Computed values

Within HSE06, a substitutional O impurity at the S site (OS) in In2Ag2SSe3 in C2 (1 in 4) (remark: doubtful: it includes the strain energy of another functional's geometry) is found to have a substitution energy of -0.34 eV.